Computed values

LAK on r2SCAN geometries run on non-crystalline In-Zn oxide of metal composition In:Zn = 5:1, In atom (neighbours O at 2.10, 2.11, 2.16, 2.25 and 2.31 Å; H at 2.02 Å; nearest metal In at 3.23 Å; 2.02 Å from the defect) at an O vacancy holding one H (charge +1; as H on metal; the missing O was bonded to 4 In; nearest metals In at 2.1 Å, In at 2.2 Å, In at 2.2 Å, In at 2.4 Å and In at 3.8 Å) (remark: such values missed their lab check, which had only other elements; a learned potential made the glass; includes a lasting rearrangement of the glass) finished: ¹¹⁵In nuclear quadrupole coupling constant (C_Q) = 151 MHz, asymmetry η_Q of the quadrupole coupling tensor = 0.76
LAK on r2SCAN geometries run on non-crystalline In-Zn oxide of metal composition In:Zn = 2:1, In atom (bonded to 5 O and 1 H; to 6 O without the defect; 2.20 Å from the defect) at an O vacancy holding one H (charge +1; as H on metal; the missing O was bonded to 4 In; nearest metals In at 2.1 Å, In at 2.2 Å, In at 2.4 Å, In at 2.8 Å and Zn at 3.7 Å) (remark: such values missed their lab check, which had only other elements; a learned potential made the glass; the structure isn't a minimum in HSE06) finished: ¹¹⁵In nuclear quadrupole coupling constant (C_Q) = 295 MHz
r2SCAN with semicore states run on non-crystalline In-Ga oxide of metal composition In:Ga = 2:1, In atom (bonded to 6 O at 2.08 to 2.47 Å), quenched, defect-free, sample ID 4 (remark: such values missed their lab check, which had only other elements; a learned potential made the glass; the sign means little, as η is near 1) finished: ¹¹⁵In nuclear quadrupole coupling constant (C_Q) = 303 MHz
HSE06 on r2SCAN geometries run on amorphous In-Ga-Zn oxide (In:Ga:Zn = 2:3:1), In atom (bonded to 6 O; 3.89 Å from the defect) at an O vacancy holding one H (charge +1; as H on metal; the missing O was bonded to 1 In, 2 Ga and 1 Zn; nearest metals Ga at 1.8 Å, Zn at 2.2 Å, In at 2.4 Å, Ga at 3.1 Å and Zn at 3.5 Å) (remark: such values missed their lab check, which had only other elements; a learned potential made the glass; includes a lasting rearrangement of the glass) finished: ¹¹⁵In nuclear quadrupole coupling constant (C_Q) = 220 MHz
LAK on r2SCAN geometries run on non-crystalline In-Ga oxide of metal composition In:Ga = 3:1, In atom (bonded to 7 O; to 6 O without the defect; 3.82 Å from the defect) at an O vacancy holding two H (charge 0; as two H on metals; the missing O was bonded to 2 In and 2 Ga; nearest metals Ga at 1.8 Å, In at 2.3 Å, Ga at 2.5 Å, In at 2.6 Å and Ga at 3.5 Å) (remark: such values missed their lab check, which had only other elements; a learned potential made the glass) finished: ¹¹⁵In nuclear quadrupole coupling constant (C_Q) = -219 MHz
LAK on r2SCAN geometries run on amorphous In-Ga oxide (In:Ga = 1:1), In atom (bonded to 6 O at 2.13 to 2.36 Å), defect-free, quenched sample 7 (remark: such values missed their lab check, which had only other elements; a learned potential made the glass) finished: ¹¹⁵In nuclear quadrupole coupling constant (C_Q) = -189 MHz
HSE06 on r2SCAN geometries run on amorphous In2O3, In atom (bonded to 5 O; to 6 O without the defect; 2.52 Å from the defect) at an O vacancy (charge +2; the missing O was bonded to 4 In; nearest metals In at 2.5 Å, In at 2.5 Å, In at 2.5 Å, In at 2.7 Å and In at 3.5 Å) (remark: such values missed their lab check, which had only other elements; a learned potential made the glass) finished: ¹¹⁵In nuclear quadrupole coupling constant (C_Q) = -290 MHz
LAK on r2SCAN geometries run on a-InGaZnO (In:Ga:Zn = 3:1:2), In atom (bonded to 6 O; 3.95 Å from the defect) at interstitial H (charge +1; as a hydroxyl; nearest metals Zn at 2.4 Å, In at 2.5 Å, Zn at 2.7 Å, In at 2.8 Å and Ga at 2.8 Å) (remark: such values missed their lab check, which had only other elements; a learned potential made the glass) finished: ¹¹⁵In nuclear quadrupole coupling constant (C_Q) = -284 MHz
HSE06 on r2SCAN geometries run on amorphous In-Zn oxide (In:Zn = 1:2), In atom (bonded to 4 O; to 5 O without the defect; 2.44 Å from the defect) at an O vacancy (charge +2; the missing O was bonded to 1 In and 3 Zn; nearest metals Zn at 2.3 Å, In at 2.4 Å, Zn at 2.8 Å, Zn at 2.9 Å and Zn at 3.0 Å) (remark: such values missed their lab check, which had only other elements; a learned potential made the glass) finished: ¹¹⁵In nuclear quadrupole coupling constant (C_Q) = 186 MHz
LAK on r2SCAN geometries run on non-crystalline In-Zn oxide of metal composition In:Zn = 1:1, In atom (bonded to 5 O and 1 H; to 6 O without the defect; 2.01 Å from the defect) at an O vacancy holding two H (charge +2; as one H on metal and a hydroxyl; the missing O was bonded to 2 In and 2 Zn; nearest metals Zn at 1.9 Å, In at 2.1 Å, Zn at 2.6 Å, In at 3.0 Å and In at 3.6 Å) (remark: such values missed their lab check, which had only other elements; a learned potential made the glass) finished: ¹¹⁵In nuclear quadrupole coupling constant (C_Q) = -148 MHz
r2SCAN with semicore states run on amorphous In-Ga-Zn oxide (In:Ga:Zn = 5:1:6), In atom (bonded to 5 O at 2.02 to 2.26 Å), defect-free, quenched sample 7 (remark: such values missed their lab check, which had only other elements; a learned potential made the glass) finished: ¹¹⁵In nuclear quadrupole coupling constant (C_Q) = 181 MHz
HSE06 on r2SCAN geometries run on a-InGaZnO (In:Ga:Zn = 10:1:1), In atom (bonded to 5 O; 3.89 Å from the defect) at an O vacancy (charge +2; the missing O was bonded to 4 In; nearest metals In at 2.2 Å, In at 2.4 Å, In at 2.7 Å, In at 2.8 Å and In at 3.5 Å) (remark: such values missed their lab check, which had only other elements; a learned potential made the glass) finished: ¹¹⁵In nuclear quadrupole coupling constant (C_Q) = 239 MHz